DFT results

When lithium vanadyl silicate [P4/nmm] is calculated with r²SCAN, the elongation of the equilibrium shape is 1, the flatness of the equilibrium shape is 1.85, the mean surface energy of the equilibrium shape is 0.99 J/m², the formation energy of a 5 nm particle is -2.638 eV per atom and the sphericity of the equilibrium shape is 0.83.